We ran r2SCAN on Y3O2F5 [Pnma] and found that its vibrational contribution to the free energy at 50 K is 53 meV per atom, its vibrational contribution to the free energy at 100 K is 52 meV per atom, its vibrational contribution to the free energy at 200 K is 41 meV per atom, its vibrational contribution to the free energy at 298 K is 22 meV per atom, its vibrational contribution to the free energy at 600 K is -74 meV per atom and its vibrational contribution to the free energy at 1000 K is -260 meV per atom.
We ran r2SCAN+rVV10 on BaSnS2 [P21/c] and found that its vibrational contribution to the free energy at 50 K is 27 meV per atom, its vibrational contribution to the free energy at 100 K is 21 meV per atom, its vibrational contribution to the free energy at 200 K is -3 meV per atom, its vibrational contribution to the free energy at 298 K is -38 meV per atom, its vibrational contribution to the free energy at 600 K is -188 meV per atom and its vibrational contribution to the free energy at 1000 K is -446 meV per atom.
We ran r2SCAN+rVV10 on K2AgAuTe2 [P-6m2] and found that its vibrational contribution to the free energy at 50 K is 16 meV per atom, its vibrational contribution to the free energy at 100 K is 7 meV per atom, its vibrational contribution to the free energy at 200 K is -26 meV per atom, its vibrational contribution to the free energy at 298 K is -70 meV per atom, its vibrational contribution to the free energy at 600 K is -250 meV per atom and its vibrational contribution to the free energy at 1000 K is -549 meV per atom.
We ran r2SCAN on BaGa2O4 [P63] and found that its vibrational contribution to the free energy at 50 K is 61 meV per atom, its vibrational contribution to the free energy at 100 K is 59 meV per atom, its vibrational contribution to the free energy at 200 K is 46 meV per atom, its vibrational contribution to the free energy at 298 K is 25 meV per atom, its vibrational contribution to the free energy at 600 K is -75 meV per atom and its vibrational contribution to the free energy at 1000 K is -263 meV per atom.